Calculated properties

Q: What does DFT-LDA give for AlB2-type LuB2 [P6/mmm]?
A: The D(E) averaged from about 0.4 eV below to about 0.4 eV above E_F is 0.287 states/eV per atom.

Q: What does HISS give for Al₃GaTa₆Zn₂ [C2]?
A: The D(E) averaged from about 0.4 eV below to about 0.4 eV above E_F is 0.267 states/eV per atom and the ΔE_mix vs. Amm2 Ta₂ZnAl and Amm2 Ta₂GaAl is -14.67 meV/atom.

Q: What does DFT (PBEsol) give for Cu₂GeS₂Te₂Zn [Fmm2]?
A: The D(E) averaged from about 0.4 eV below to about 0.4 eV above E_F is 0.171 states/eV per atom, the maximum zone-centre vibrational frequency of the computational cell is 300.2 cm^-1 and the ΔE_mix vs. I-42m Cu₂ZnGeTe₄ and I-42m Cu₂ZnGeS₄ is 57.74 meV/atom.

Q: What does PBEsol+D3(BJ) give for Sn5GeSi3C3 [Cm] (+1% biaxial strain in the (010) plane)?
A: The D(E) averaged from about 0.4 eV below to about 0.4 eV above E_F is 0.130 states/eV per atom.

Q: What does r²SCAN+rVV10 give for Nb₃S₅Se₅Sn₂ [P3m1]?
A: The D(E) averaged from about 0.4 eV below to about 0.4 eV above E_F is 0.383 states/eV per atom.

Q: What does DFT (PBEsol) give for CrMo₂Pt₆Zn₃ [Cmmm] (remark: not the ground state)?
A: The D(E) averaged from about 0.4 eV below to about 0.4 eV above E_F is 0.622 states/eV per atom, the spin polarization near E_F is 13.32 %, the G_Hill is 106.7 GPa, the VRH-averaged elastic modulus E is 276.5 GPa, the maximum local spin moment is 1.442 μB and the ν (Hill average) is 0.296.

Q: What does rVV10 give for WTeSe4 [P2/m]?
A: The D(E) averaged from about 0.4 eV below to about 0.4 eV above E_F is 0.543 states/eV per atom and the maximum zone-centre vibrational frequency of the computational cell is 210.1 cm^-1.

Q: What does r²SCAN+rVV10 give for CdFe₂Ti₈Zn [I4/mmm] (uniaxial strain ∥ [001]: +1.5%, transverse dimensions constant)?
A: The D(E) averaged from about 0.4 eV below to about 0.4 eV above E_F is 0.712 states/eV per atom, the elastic strain energy is 1.918 meV/atom and the uniaxial tensile stress (negative in compression) is 2.461 GPa.